First-principles data

Crystal; Space group; Case; Method; Remark; Result
SrGe₂I₆; C2/m; +1% biaxial strain in the (001) plane; r2SCAN+rVV10; -; "strain energy per atom 0.523 meV per atom; avg. in-plane stress (+ = tension) 0.249 GPa"
CsFeI₃; P6₃/mmc; spins alternating (0001) planes; DFT-HSE06; -; average volume per atom 41.2 Å3/atom
Ti2ZnN; R-3m; +2.4% uniaxial strain along [1-100]; SCAN; -; "DOS near EF (about ±0.2 eV) 0.574 states/eV per atom; mean Fermi speed 3.084 10⁵ m/s"
WMo₂TiSe₈; P3m1; +2.4% uniaxial strain along [11-20]; rVV10; -; average volume per atom 21.9 Å3/atom
ZrMo₂SnSe₈; P2/m; -; DFT-HSE06; doubtful: it includes the strain energy of another functional's geometry; ΔEf -0.56 eV atom⁻¹
VAg₅Zn₄; P4/mmm; -; r2SCAN+rVV10; -; magnetization M 0.21 μB per atom
Mg₂PAs₃; Cmc2₁; -; DFT-HSE06; -; average volume per atom 24.3 Å3/atom
IrAlO4; I41md; -1% uniaxial strain along [110]; optB88-vdW; -; DOS near EF (about ±0.4 eV) 0.321 states/eV per atom